Q: What does r²SCAN+rVV10 give for ThTe$_{5}$ (space group P4/nmm)?
A: The formation energy is -0.7 eV per atom.

Q: What does DFT (r2SCAN) give for Yb$_{2}$TlGe$_{2}$ (space group P4/mbm)?
A: The formation energy is -0.6 eV per atom.

Q: What does DFT (r2SCAN) give for Li$_{5}$Rh$_{2}$AlSi$_{2}$ (space group R3m)?
A: The formation energy is -0.5 eV per atom.

Q: What does DFT (r2SCAN) give for RbC$_{4}$N$_{3}$ (space group P$\bar{1}$)?
A: The formation energy is 0.1 eV per atom.